According to DFT (r2SCAN), Nb2MoO6 (P-1) has a computed bandgap energy of 0.51 eV.

According to DFT (r2SCAN), Li2RuVO6 (Pc) has an atomic volume of 9.5 Å³ per atom.

At the DFT (r2SCAN) level, Ta3Ru5 (C2/m) (NM calculation) shows a ρ of 14.28 g cm⁻³, an E_coh of 7.24 eV/atom and a density of states at the Fermi level of 0.518 per eV per atom.

According to PBEsol+DMFT at 600 K with a fixed double counting, paramagnetic, Ti8Fe16AlSi7 (Fm-3m) (double counting: fixed, bands: pbesol, kelvin: 600) has a paramagnetic DMFT band gap of 0.0 eV, a DMFT mass renormalization of 1.31, a γ_DMFT per f.u. of 34.3 mJ/(mol K²), a largest long-lived local moment of the paramagnet along a single axis from dynamical mean-field theory of 0.11 Bohr magnetons and a largest single-axis instantaneous local moment from dynamical mean-field theory of 1.61 Bohr magnetons.

According to derived from r2SCAN and from AFQMC on cohesion (with the RPA's size correction), CuBS2 (Pmc21) has a volume-normalised AFQMC cohesive energy of 0.309 eV/Å³.

According to DFT (r2SCAN), SrCoMoN3 (Cc) has an atomic volume of 13.9 Å³ per atom.

According to r2SCAN+rVV10, a (01-12) slab of ZnInAsTe (R3m) (remark: may be polar) has an E_surf of 0.76 J m⁻².

According to DFT (r2SCAN), the (331) surface of Fr2CsScF6 (Fm-3m) has an E_surf of 0.31 J m⁻².

At the DFT (PBEsol) level, NbVCo (Imma) shows a ρ of 8.36 g cm⁻³, an energy relative to competing phases of 22 meV atom⁻¹ and a density of states at the Fermi level of 1.27 per eV per atom.

At the DFT (r2SCAN) level, Ca2InGaON2 (Pnma) shows a net magnetization of 0.00 μ_B/atom.

At the DFT (r2SCAN) level, scandium(III) oxide (Sc2O3) (P63cm) shows a net magnetization of 0.00 μ_B/atom.

At the DFT (r2SCAN) level, Ca3LaMnBi5 (P4mm) shows a site magnetic moment (max.) of 4.11 Bohr magnetons, a μ_0M_s of 0.02 T, a magnitude of the spin polarisation P at the Fermi energy of 6 % and an E(lowest non-FM order) − E(FM) of -76 meV per magnetic atom.

According to DFT (r2SCAN), a (201) slab of Sc2Ir5SnB2 (P4/mbm) has a work function φ of 4.35 eV.

According to DFT (r2SCAN), LiGeO2 (Pccn) has a net magnetization of 0.00 μ_B/atom.

According to r2SCAN+rVV10, Mg3Sb2As4 (C2/m) has a net magnetization of 0.00 μ_B/atom.

According to DFT (r2SCAN), Rh5(BF4)F14 (P-1) has an atomic volume of 11.7 Å³ per atom.

According to r2SCAN+U+rVV10, TiW2O7 (Pbam) has a site magnetic moment (max.) of 0.39 Bohr magnetons, a μ_0M_s of 0.00 T, a magnitude of the spin polarisation P at the Fermi energy of 0.00 % and an E(lowest non-FM order) − E(FM) of -8 meV per magnetic atom.

According to DFT (r2SCAN), TiVSn (P63/mcm) has a compression modulus of 97 GPa.

According to DFT (r2SCAN), YAg2ScO4 (P-3m1) has a net magnetization of 0.00 μ_B/atom.

At the DFT (r2SCAN) level, ZrCo3Ge3 (Cmmm) shows a site magnetic moment (max.) of 0.36 Bohr magnetons, a μ_0M_s of 0.02 T and a magnitude of the spin polarisation P at the Fermi energy of 1 %.

According to DFT (r2SCAN), YTiN2 (P4/n) has a ρ of 5.49 g cm⁻³, an energy relative to competing phases of 172 meV atom⁻¹, an E_coh of 6.37 eV/atom and a density of states at the Fermi level of 0.28 per eV per atom.

According to DFT (r2SCAN), a (112) slab of LiAl(SeO4)2 (C2/m) has an E_surf of 0.38 J m⁻².

According to DFT (r2SCAN), D022 VPd3 (I4/mmm) has a net magnetization of 0.00 μ_B/atom.

At the hybrid DFT (HSE06) level, body-centered tetragonal zinc(II) oxide shows a computed E_g^dir of 2.56 eV. Experimentally, ZnO (wurtzite, P63mc) has a band gap of 3.37 eV.